6-atom manganese nucleus on the clean AlN(101̄0) surface, most stable three-dimensional or standing geometry / r2SCAN+rVV10 / shortest intracluster Mn–Mn distance: 2.61 Å / d_min to surface N: 1.98 Å / total Bader charge of the cluster: 1.52 e / μ_spin(cluster), Hirshfeld: 0.1 Bohr magnetons / binding energy of the cluster to the surface, relative to the free cluster in the same frozen geometry (positive if bound): 10.40 eV
Mn_6 on TiN(111) with the next N plane completely substituted by NH groups, most stable three-dimensional or standing geometry / r2SCAN+rVV10 (remark: an idealized termination) / shortest intracluster Mn–Mn distance: 2.49 Å / d_min to surface N: 2.07 Å / total Bader charge of the cluster: 3.09 e / μ_spin(cluster), Hirshfeld: 0.7 Bohr magnetons / binding energy of the cluster to the surface, relative to the free cluster in the same frozen geometry (positive if bound): 7.15 eV
a 3-atom Mn cluster on graphene, lowest heaped or upright form / r2SCAN+rVV10 / shortest intracluster Mn–Mn distance: 2.56 Å / d_min to surface C: 2.36 Å / total Bader charge of the cluster: 1.04 e / μ_spin(cluster), Hirshfeld: 3.8 Bohr magnetons / binding energy of the cluster to the surface, relative to the free cluster in the same frozen geometry (positive if bound): 1.65 eV
m-HfO₂(1̄11)-supported Mn_5 cluster (bare support), lowest-energy flat-lying configuration / r2SCAN+rVV10 (remark: its magnetic state differs between methods) / shortest intracluster Mn–Mn distance: 2.58 Å / d_min to surface O: 1.95 Å / total Bader charge of the cluster: 1.14 e / μ_spin(cluster), Hirshfeld: 21.5 Bohr magnetons / binding energy of the cluster to the surface, relative to the free cluster in the same frozen geometry (positive if bound): 6.15 eV
Mn cluster with 4 atoms on Ru(0001), most stable three-dimensional or standing geometry / r2SCAN+rVV10 / shortest intracluster Mn–Mn distance: 2.62 Å / d_min to surface Ru: 2.50 Å / total Bader charge of the cluster: 1.40 e / μ_spin(cluster), Hirshfeld: 0.4 Bohr magnetons / binding energy of the cluster to the surface, relative to the free cluster in the same frozen geometry (positive if bound): 8.90 eV
Mn_3/h-BN monolayer, most stable three-dimensional or standing geometry / r2SCAN+rVV10 / shortest intracluster Mn–Mn distance: 2.51 Å / d_min to surface N: 2.27 Å / total Bader charge of the cluster: 0.08 e / μ_spin(cluster), Hirshfeld: 5.1 Bohr magnetons / binding energy of the cluster to the surface, relative to the free cluster in the same frozen geometry (positive if bound): 0.49 eV
a 3-atom Mn cluster on monolayer WSe2, lowest heaped or upright form / r2SCAN+rVV10 (remark: the heaped form may be barely stable, or a saddle) / shortest intracluster Mn–Mn distance: 2.57 Å / d_min to surface Se: 2.46 Å / total Bader charge of the cluster: 1.03 e / μ_spin(cluster), Hirshfeld: 3.4 Bohr magnetons / binding energy of the cluster to the surface, relative to the free cluster in the same frozen geometry (positive if bound): 1.81 eV
monolayer WS₂ with an adsorbed Mn_2 cluster, lowest-energy flat-lying configuration / r2SCAN+rVV10 (remark: its magnetic state differs between methods) / shortest intracluster Mn–Mn distance: 2.67 Å / d_min to surface S: 2.50 Å / total Bader charge of the cluster: 1.00 e / μ_spin(cluster), Hirshfeld: 9.5 Bohr magnetons / binding energy of the cluster to the surface, relative to the free cluster in the same frozen geometry (positive if bound): 1.54 eV
3-atom cluster of manganese on an α-cristobalite SiO₂(101) slab terminated with 4.9 single silanols nm⁻², most stable three-dimensional or standing geometry / r2SCAN+rVV10 / shortest intracluster Mn–Mn distance: 2.74 Å / d_min to surface O: 2.28 Å / total Bader charge of the cluster: 0.27 e / μ_spin(cluster), Hirshfeld: 14.7 Bohr magnetons / binding energy of the cluster to the surface, relative to the free cluster in the same frozen geometry (positive if bound): 0.87 eV